Computed values

crystal & symmetry & theory & result \\
\hline
AsO2 & P21/m & r2SCAN+rVV10 & area-normalized exfoliation energy 21.6 meV/Å^2; exfoliation energy per atom 56 meV atom⁻¹; single-layer ionisation potential 7.40 eV; monolayer electron affinity χ 3.13 eV \\
PdIrSe4 & P2/m & r2SCAN+rVV10 & area-normalized exfoliation energy 45.6 meV/Å^2; exfoliation energy per atom 183 meV atom⁻¹; single-layer electronic density of states at the Fermi energy 0.63 per eV per atom; monolayer WF 5.68 eV \\
Mo$_3$SeCl$_7$ & P3m1 & r2SCAN+U+rVV10 & area-normalized exfoliation energy 13.0 meV/Å^2; exfoliation energy per atom 55 meV atom⁻¹; vacuum potential jump across the isolated layer 0.15 eV; out-of-plane distance between a layer's outermost nuclei 3.02 Å \\
UH8C14O6 & C2/m & r2SCAN+rVV10 & area-normalized exfoliation energy 13.0 meV/Å^2; exfoliation energy per atom 34 meV atom⁻¹; single-layer ionisation potential 6.64 eV; monolayer electron affinity χ 4.35 eV \\
PbLa2I8 & C2/m & r2SCAN+rVV10 & area-normalized exfoliation energy 11.4 meV/Å^2; exfoliation energy per atom 66 meV atom⁻¹; single-layer ionisation potential 6.15 eV \\
C12H14AgN3O3S & Pc, monoclinic & r2SCAN+rVV10 & area-normalized exfoliation energy 21.6 meV/Å^2; exfoliation energy per atom 28 meV atom⁻¹; single-layer ionisation potential 5.49 eV; monolayer electron affinity χ 3.64 eV \\
Mn$_3$PtO$_8$ & R-3m & r2SCAN+U+rVV10 & area-normalized exfoliation energy 22.8 meV/Å^2; exfoliation energy per atom 57 meV atom⁻¹; single-layer ionisation potential 8.05 eV \\
BiNiTe & P3m1 & r2SCAN+rVV10 & area-normalized exfoliation energy 41.0 meV/Å^2; exfoliation energy per atom 181 meV atom⁻¹; single-layer electronic density of states at the Fermi energy 0.33 per eV per atom; vacuum potential jump across the isolated layer 0.75 eV; out-of-plane distance between a layer's outermost nuclei 2.51 Å \\